Computed values

Ga2AlN3 (P63mc) by r2SCAN+rVV10 (remark: doubtful: it includes the strain energy of another functional's geometry) => formation energy -1.1 eV/atom
α-cristobalite SiO2 (#92) by PBE => formation energy -2.8 eV/atom [expt.: formation enthalpy -909.5 kJ/mol (α-cristobalite, 298 K)]
GaIn2As2Sb (#156) by PET-OMAD-S (machine-learned potential) => formation energy -0.1 eV/atom
W6CoPt (P4/mmm) by MACE-MPA-0 (machine-learned potential) => formation energy 0.1 eV/atom
Mo2Nb2GeSi7 (#99) by rev-vdW-DF2 => formation energy -0.4 eV/atom
AlGa2Sc3N6 (#8) by LDA (remark: doubtful: it includes the strain energy of another functional's geometry) => formation energy -1.7 eV/atom
monoclinic Y2O3 (C2/m) by r2SCAN+rVV10 (remark: doubtful: it includes the strain energy of another functional's geometry) => formation energy -4.0 eV/atom [expt.: Y2O3 (C): formation enthalpy -1905.3 kJ/mol (298 K)]
Ni3GeSi2 (#25) by revTPSS (remark: doubtful: it includes the strain energy of another functional's geometry) => formation energy -0.4 eV/atom
WMoO6 (P4cc) by PBEsol => formation energy -2.1 eV/atom
HfVTi2O8 (Pmm2) by PBEsol => formation energy -2.9 eV/atom
AuPt (#221) by r²SCAN => formation energy 0.1 eV/atom
InYN2 (#123) by AM05 => formation energy -0.7 eV/atom
TaNb2VS8 (#65) by PBE => formation energy -0.9 eV/atom
Cd2Zn2O3S (#123) by PBE => formation energy -1.0 eV/atom
MgCdZn2Te4 (Pm) by PBE+SOC => formation energy -0.5 eV/atom
NaInO2 (P4mm) by PBEsol+D3 (remark: doubtful: it includes the strain energy of another functional's geometry) => formation energy -1.3 eV/atom